DFT results

Q: What does rev-vdW-DF2 give for a pair of neighbouring P_Se substitutional defects in the same plane of a free-standing 2H-WSe₂ monolayer?
A: The preferred charge state when the Fermi level lies at the middle of the band gap is -1 e.